DFT results

[r²SCAN+rVV10] short-circuited TiN(111)/Hf0.5Zr0.5O2(001)/TiN(111) capacitor with a polar Pca2_1 film and Ti-terminated electrodes, 8 cation planes thick, ordered alloy, rock-salt TiN strained to fit the film, abrupt single-domain model, polarization counted from cubic fluorite, with 1/2 O added for each outermost cation at its top interface, polarized toward the top interface, at the interface that the polarization points away from (remark: not checked against measurements): areal density of contacts between oxygen in the film and titanium in the electrode = 22.7 per nm², length of the shortest contact between oxygen in the film and titanium in the electrode = 2.07 Å, mean contact distance d(O_film–Ti_electrode) = 2.16 Å, areal density of contacts between zirconium in the film and titanium in the electrode = 13.9 per nm², length of the shortest contact between zirconium in the film and titanium in the electrode = 2.90 Å, mean contact distance d(Zr_film–Ti_electrode) = 3.47 Å